Simulation summary

Pt2STe, nanosheet, bilayer, one layer rotated by 180°, S directly above Te / DFT (LDA) (remark: doubtful) / electron work function: 4.83 eV
TaS2 (tantalum sulfide), nanosheet / optB88-vdW / electron work function: 6.07 eV